Computed values

[LAK on r2SCAN geometries] amorphous In-Ga mixed oxide with a molar In-to-Ga ratio of 1:2, O atom (bonded to 1 In and 3 Ga; to 1 In and 2 Ga without the defect; 3.33 Å from the defect) at an O vacancy (charge +2; the missing O was bonded to 3 Ga; nearest metals Ga at 1.9 Å, Ga at 2.2 Å, Ga at 2.6 Å, In at 2.8 Å and Ga at 3.1 Å) (remark: such values missed their lab check; a learned potential made the glass; includes a lasting rearrangement of the glass; the sign means little, as η is near 1): quadrupole coupling C_Q of ¹⁷O = -1.56 MHz
[B2GP-PLYP-D3(BJ)//ωB97X-D3(BJ)] gas-phase dissociative ionization e⁻ + AlCl(SMe) → AlCl + SMe⁺ (rearranged) + 2 e⁻ (remark: not checked against measurements): thermochemical threshold energy at 0 K = 9.70 eV